First-principles data

r²SCAN run on 4H-SiC, O-O pair (O_C–O_C), 4H polytype, charge 0, C1 symmetry, local vibrational mode: the highest of 2, mainly a stretch of Si-O (remark: may lie within the host's longitudinal optical band) finished: harmonic isotopic frequency shift on replacing ¹⁶O with ¹⁸O at both O sites of the defect = -13.0 cm⁻¹, isotope shift of the harmonic wavenumber (¹³C in place of ¹²C at a nearby C) = -20.0 cm-1
ωB97M-V//ωB97X-D3(BJ) run on gaseous SnMe3(OSiMe3), name: trimethyl(trimethylsiloxo)tin finished: energy of the relaxed cation relative to the cation at the neutral geometry = -0.66 eV
CCSD(T)//ωB97X-D3(BJ) run on gaseous PH2Et, name: ethylphosphine finished: vertical ionization energy = 9.52 eV
HSE06 on r²SCAN+rVV10 geometries run on Sc-doped layered hexagonal GaN (16.7% of cation sites, layers held flat), in-plane lattice fixed to that of wurtzite (0001) at -3% biaxial strain, one Ga40Sc8N48 special quasirandom structure (remark: not checked against measurements) finished: valence-band edge referenced to that of the wurtzite film, with anion-site alignment = 0.38 eV, ΔEc (conduction-band edge minus that of the wurtzite film, anion-referenced) = -0.64 eV